Computed values

Task: estimate the HSE06 result for Sn4Pb2S3Te3 in Pm (remark: doubtful: it includes the strain energy of another functional's geometry).
Answer: formation enthalpy -0.33 eV atom⁻¹

Q: What does PBEsol+SOC give for ordered Ta₀.₅Nb₀.₅Co₂ in No. 164?
A: The density of states within about 0.4 eV of the Fermi energy is 1.519 states/eV per atom, the largest atomic spin magnetic moment is 0.966 Bohr magnetons and the largest absolute orbital contribution to an atom's magnetic moment is 0.078 Bohr magnetons.

Q: What does PBEsol give for Pt₈Zr in No. 139?
A: The elastic stiffness constant C33 is 357.7 GPa, the elastic stiffness constant C44 is 121.7 GPa, the VRH Poisson's ratio is 0.340, the polycrystalline longitudinal sound velocity is 4.477 km/s, the polycrystalline transverse sound velocity is 2.207 km/s and the elastic Debye temperature θ_D is 296.2 K.

Task: estimate the HSE06 result for BaLaFeTaO₆ in No. 82 (ε_[100] = -2.4%, uniaxial).
Answer: largest atomic spin magnetic moment 3.659 Bohr magnetons